With r²SCAN, we obtain for BaMgCu2 (R-3m) an E_f of -0.03 eV per atom.

Calculations on the gold arsenide AuAs (Imma, no. 74) with WC yield a theoretical Eg of 0.00 eV.

With r2SCAN+D3(BJ), we obtain for HfSn2S4Se2 (Cm, no. 8) ((001) in-plane biaxial strain of -2.4%) a cell volume per atom of 23.3 Å^3/atom.

Calculations on BiPTe2S (P2/m, no. 10) with revTPSS (remark: doubtful: the gap is so narrow that the bands may be crossed or inverted) yield a theoretical Eg of 0.10 eV.

Calculations on the cadmium zinc tin oxide CdZn3SnO6 (R3m, no. 160) with r²SCAN yield a harmonic average of the effective mass of holes over crystal directions of 0.399 mₑ.

With vdW-DF3-opt2, we obtain for the titanium vanadium indium carbide TiVInC (P-6m2, no. 187) a cell volume per atom of 14.0 Å^3/atom.

Calculations on Cs2KRbAu2P2 (Pm, no. 6) (at a pressure of 8 GPa) with HSE yield a lowest zone-center optical phonon frequency (negative if imaginary) of 51.84 1/cm.

With HSE, we obtain for MoSe3 (P21/c) a theoretical Eg of 0.00 eV.